First-principles data

At the PET-OMAD-S (machine-learned potential) level, the (010) ordered Hf0.25Zr0.75O2 surface [Immm, #71] (3.5-Å-thick slab) shows a surface energy of 1.95 J/m2.
According to PBE+D3(BJ), the (10-10) wurtzite AlP surface [P6_3mc, #186] (6.6-Å-thick slab) (remark: doubtful: it includes the strain energy of another functional's geometry) has a surface energy of 1.06 J/m2.
At the DFT-PBEsol level, the (11-20) Cd2NF surface [R-3m, #166] (6.9-Å-thick slab) shows a surface energy of 0.98 J/m2.
At the PET-OMAD-S+D3(BJ) (machine-learned potential) level, the (010) monoclinic YNbO4 surface (16.6-Å-thick slab) shows a surface energy of 1.67 J/m2.
At the PET-OMat-S (machine-learned potential) level, the (010) Ag3CuSn2 surface [Immm, #71] (4.2-Å-thick slab) shows a surface energy of 0.65 J/m2.
At the DFT-PBEsol level, the (001) surface of SnGeO4 [P-421m] (12.2 Å film) shows a surface energy of 2.34 J/m2.
According to DFT (LDA), the (010) ordered Sb2Se1.5Te1.5 surface [C2/m, #12] (6.2-Å-thick slab) (remark: doubtful: it includes the strain energy of another functional's geometry) has a surface energy of 0.59 J/m2.
At the DFT (LDA) level, the (001) C54 TiSi2 surface [Fddd, #70] (8.6-Å-thick slab) (remark: doubtful: it includes the strain energy of another functional's geometry) shows a surface energy of 2.26 J/m2.
According to DFT (r2SCAN), the (100) Pd4S surface [P-42_1c, #114] (10.1-Å-thick slab) (remark: doubtful: it includes the strain energy of another functional's geometry) has a surface energy of 1.47 J/m2.
At the DFT-PBEsol level, the (110) surface of Co2ZnSn [P4/mmm] (6.4 Å film) shows a surface energy of 1.30 J/m2.
According to DFT (LDA), the (11-20) surface of Mg4SSe3 [P-6m2] (11.1 Å film) (remark: doubtful: it includes the strain energy of another functional's geometry) has a surface energy of 0.55 J/m2.
At the DFT-PBE level, the (100) RuFe2 surface [Fmmm, #69] (7.2-Å-thick slab) shows a surface energy of 2.53 J/m2.
According to DFT (LDA), the (11-20) ordered Hg0.5Zn0.5Te surface [R3m, #160] (11.3-Å-thick slab) (remark: doubtful: it includes the strain energy of another functional's geometry) has a surface energy of 0.30 J/m2.
According to DFT-PBE, the (11-20) AlN surface (6.3-Å-thick slab) has a surface energy of 2.20 J/m2.
At the r2SCAN+SOC level, the (11-20) ordered HgSe0.5Te0.5 surface [P3m1, #156] (4.5-Å-thick slab) (remark: doubtful: it includes the strain energy of another functional's geometry) shows a surface energy of 0.09 J/m2.
At the DFT-PBEsol level, the (11-20) Ce2NAs surface [R-3m, #166] (7.5-Å-thick slab) shows a surface energy of 1.28 J/m2.